tetragonal WPt₄ in No. 87
functional: PBEsol
elastic constant C33: 441.6 GPa
elastic constant C44: 163.1 GPa
isotropic Poisson ratio (VRH): 0.321
polycrystalline longitudinal sound velocity: 4.721 km/s
polycrystalline shear wave velocity: 2.425 km/s
elastic-constant Debye temperature T_D: 327.9 K